First-principles data

According to HSE06 hybrid DFT, the (Zn_{Ga} + Vac_{As}) complex in zinc-blende AsGa (charge -1, spin 1/2, about Cs symmetry, nucleus: Ga with 3 As at 2.51 to 2.64 Å and 1 Ga at 2.88 Å, 3.55 Å from the atom with the most spin, mean of 2 alike) (remark: this charge is never the stable one) has a local spin population from Voronoi analysis of 0.045 electrons, a local s-channel spin population (PAW-sphere projection) of 0.015 electrons, a net p-electron spin within the atom's projector augmented-wave sphere of 0.009 electrons and an atomic d spin population ρd (PAW sphere) of 0.007 electrons.

According to HSE06 hybrid DFT, the (F_{O} + Lu_{Hf}) complex in monoclinic HfO2 (P2_1/c) (charge +1, spin 1/2, on the O site with 3 Hf at a mean 2.08 Å, about C1 symmetry, nucleus: Hf with 7 O at 2.06 to 2.18 Å, 2.13 Å from the atom with the most spin) has a local spin population from Voronoi analysis of -0.019 electrons, a local s-channel spin population (PAW-sphere projection) of -0.001 electrons, a net p-electron spin within the atom's projector augmented-wave sphere of -0.001 electrons and an atomic d spin population ρd (PAW sphere) of -0.019 electrons.

According to DD-PBE0 on HSE06 geometries, the point defect Mg_{Si} in 3C-CSi (F-43m) (3C polytype, charge -1, spin 1/2, about C3v symmetry, nucleus: Si with 4 C at 1.88 to 1.89 Å, 3.38 Å from the atom with the most spin, mean of 3 alike) has a local spin population from Voronoi analysis of -0.001 electrons.

At the PBEsol on HSE06 geometries level, Zn on Y's site in cubic Y2O3 (Ia-3) (charge 0, spin 1/2, on the Y site with 6 O at a mean 2.28 Å, about C1 symmetry, nucleus: Y with 6 O at 2.25 to 2.29 Å, 2.26 Å from the atom with the most spin) (remark: a lower, rearranged state exists) shows a local spin population from Voronoi analysis of -0.010 electrons.

At the DD-PBE0 on HSE06 geometries level, Y on Sn's site in rutile SnO2 (P42/mnm) (charge 0, spin 1/2, about Cs symmetry, nucleus: Sn with 6 O at 1.99 to 2.14 Å, 2.14 Å from the atom with the most spin) shows a local spin population from Voronoi analysis of -0.006 electrons.

At the r2SCAN on HSE06 geometries level, the (Ge_{Si} + Hf_{Si}) complex in β-N4Si3 (P6_3/m) (charge -1, spin 1/2, about C1 symmetry, nucleus: Si with 4 N at 1.65 to 1.74 Å, 3.09 Å from the atom with the most spin) (remark: this charge is never the stable one) shows a local spin population from Voronoi analysis of 0.014 electrons.

At the r2SCAN on HSE06 geometries level, Sc on Al's site next to interstitial N in wurtzite AlN (P63mc) (charge 0, spin 1/2, about Cs symmetry, nucleus: N with 4 Al at 1.87 to 1.90 Å, 2.74 Å from the atom with the most spin, mean of 2 alike) shows a local spin population from Voronoi analysis of 0.040 electrons.

According to DD-PBE0 on HSE06 geometries, the (La_{Zr} + W_{Hf}) complex in HfO4Zr (Pc) (polar orthorhombic phase, Hf and Zr in alternate (001) planes, charge -2, spin 3/2, about C1 symmetry, nucleus: Hf with 7 O at 2.04 to 2.25 Å, 3.41 Å from the atom with the most spin) has a local spin population from Voronoi analysis of 0.009 electrons.

At the r2SCAN on HSE06 geometries level, N on O's site next to Y on La's site in hexagonal La2O3 (P-3m1) (charge 0, spin 1/2, on the O site with 6 La at a mean 2.73 Å, about Cs symmetry, nucleus: La with 6 O at 2.36 to 2.76 Å and 1 N at 2.77 Å, 2.77 Å from the atom with the most spin, mean of 2 alike) shows a local spin population from Voronoi analysis of 0.009 electrons.

According to r2SCAN on HSE06 geometries, the (F_{O} + Ti_{Ga}) complex in β-Ga2O3 (charge +1, spin 1/2, on the O site with 3 Ga at a mean 1.91 Å and the Ga site with 6 O at a mean 2.00 Å, about C1 symmetry, nucleus: Ga with 4 O at 1.83 to 1.86 Å, 3.34 Å from the atom with the most spin) has a local spin population from Voronoi analysis of 0.003 electrons.

According to HSE06 hybrid DFT, the (La_{Zr} + La_{Zr}) complex in monoclinic O2Zr (P2_1/c) (charge -1, spin 1/2, about C1 symmetry, nucleus: La with 7 O at 2.21 to 2.54 Å, part of the defect, 2.54 Å from the atom with the most spin) (remark: this charge is never the stable one) has a local spin population from Voronoi analysis of 0.004 electrons, a local s-channel spin population (PAW-sphere projection) of 0.001 electrons, a net p-electron spin within the atom's projector augmented-wave sphere of 0.005 electrons and an atomic d spin population ρd (PAW sphere) of -0.003 electrons.

According to PBEsol on HSE06 geometries, the (Se_{Si} + Te_{Si}) complex in diamond cubic Si (charge +1, spin 1/2, about C3v symmetry, nucleus: Si with 4 Si at 2.35 to 2.36 Å, 3.87 Å from the atom with the most spin, mean of 3 alike) (remark: probably depends on the cell's size; sensitive to the k-mesh) has a local spin population from Voronoi analysis of 0.009 electrons.

At the PBEsol on HSE06 geometries level, the (P_{Si} + P_{Si}) complex in hafnon (HfO4Si) (charge +1, spin 1/2, about C1 symmetry, nucleus: P with 4 O at 1.54 Å, part of the defect, 3.47 Å from the atom with the most spin) (remark: this charge is never the stable one) shows a local spin population from Voronoi analysis of 0.003 electrons.

According to PBEsol on HSE06 geometries, the (F_{O} + Vac_{O}) complex in rutile GeO2 (P4_2/mnm) (charge 0, spin 1/2, about C2v symmetry, nucleus: F with 1 Ge at 1.82 Å, part of the defect, 2.18 Å from the atom with the most spin) has a local spin population from Voronoi analysis of 0.035 electrons.

At the DD-PBE0 on HSE06 geometries level, the point defect Ag_{Ga} in wurtzite GaN (P6_3mc) (charge +1, spin 3/2, about C3v symmetry, nucleus: Ag with 4 N at 2.14 Å, part of the defect and with the most spin) shows a local spin population from Voronoi analysis of 0.552 electrons.

According to HSE06 hybrid DFT, vanadium (V, which isn't a vacancy) on Ge's site in diamond-cubic Ge (Fd-3m) (at the measured lattice, charge -1, spin 1, about Td symmetry, nucleus: V with 4 Ge at 2.46 to 2.47 Å, part of the defect and with the most spin) has a local spin population from Voronoi analysis of 2.303 electrons, a local s-channel spin population (PAW-sphere projection) of 0.025 electrons, a net p-electron spin within the atom's projector augmented-wave sphere of 0.001 electrons and an atomic d spin population ρd (PAW sphere) of 2.085 electrons.

According to r2SCAN on HSE06 geometries, the (B_{Si} + Na_{i}) complex in quartz (O2Si) (P3_221) (charge -1, spin 1/2, about C1 symmetry, nucleus: Si with 4 O at 1.66 to 1.75 Å, with the most spin) (remark: this charge is never the stable one) has a local spin population from Voronoi analysis of 0.496 electrons.

According to r2SCAN on HSE06 geometries, the (C_{Al} + Ga_{Al}) complex in alpha-Al2O3 (R-3c) (charge +3, spin 1, about C1 symmetry, nucleus: Al with 6 O at 1.83 to 2.00 Å, 3.26 Å from the atom with the most spin) has a local spin population from Voronoi analysis of -0.008 electrons.

According to r2SCAN on HSE06 geometries, the point defect Fe_{In} in zinc-blende InP (F-43m) (charge -1, spin 2, about D2d symmetry, nucleus: In with 4 P at 2.56 Å, 8.34 Å from the atom with the most spin, mean of 4 alike) has a local spin population from Voronoi analysis of 0.002 electrons.

At the r2SCAN on HSE06 geometries level, the point defect Pd_{Si} in zinc-blende GeSi (an ordered alloy, charge +1, spin 1/2, about C3v symmetry, nucleus: Si with 4 Ge at 2.40 Å, 10.02 Å from the atom with the most spin, mean of 3 alike) (remark: sensitive to the k-mesh) shows a local spin population from Voronoi analysis of 0.009 electrons.

At the PBEsol on HSE06 geometries level, the (Al_{Mg} + Ti_{Mg}) complex in MgO (Fm-3m) (charge +1, spin 1, about C2v symmetry, nucleus: Ti with 6 O at 2.14 to 2.17 Å, part of the defect and with the most spin) shows a local spin population from Voronoi analysis of 1.557 electrons.

At the DD-PBE0 on HSE06 geometries level, Mo on In's site in bixbyite In2O3 (Ia-3) (charge +1, spin 1, on the In site with 6 O at a mean 2.19 Å, about C2 symmetry, nucleus: Mo with 6 O at 2.01 to 2.16 Å, part of the defect and with the most spin) shows a local spin population from Voronoi analysis of 1.617 electrons.